First-principles data

Cd2Te3Zn in I-4m2, -3% axial strain along [001] at fixed cross-section
functional: PET-OMAD-S+D3(BJ) (machine-learned potential)
min. optical phonon freq. at Γ (imag. as negative): 28.85 1/cm

ordered CdSe0.75Te0.25 in P3m1, under uniaxial strain of -3% in the [0001] direction
functional: PET-OMat-S+D3(BJ) (machine-learned potential)
min. optical phonon freq. at Γ (imag. as negative): 21.71 1/cm

hcp Fe in P63/mmc
functional: SevenNet-0 (machine-learned potential)
min. optical phonon freq. at Γ (imag. as negative): 141.0 1/cm

cubic cesium hexafluoroaluminate, under uniaxial strain of +1% in the [111] direction
functional: GGA-PBEsol
min. optical phonon freq. at Γ (imag. as negative): -47.84 1/cm
mean clamped-ion dielectric constant: 2.332
polarization-averaged long-wavelength refractive index: 1.527
birefringence n∥ − n⊥ relative to the optic axis: -0.002

hafnium silicate in Cmmm, -1.2% equibiaxial strain in (100)
functional: GGA-PBE
min. optical phonon freq. at Γ (imag. as negative): 144.3 1/cm
mean clamped-ion dielectric constant: 4.286
polarization-averaged long-wavelength refractive index: 2.070
measured: unstrained HfSiO4 (phase not stated): electronic permittivity = 3.8

GeSiO4 in P21, -0.5% biaxial strain in the (001) plane
functional: PET-OMat-S (machine-learned potential)
min. optical phonon freq. at Γ (imag. as negative): 64.68 1/cm

Mn3Sn2V3 in Pm
functional: MACE-MPA-0 (machine-learned potential)
min. optical phonon freq. at Γ (imag. as negative): 68.29 1/cm

β-silicon nitride
functional: GGA-PBE
min. optical phonon freq. at Γ (imag. as negative): 176.4 1/cm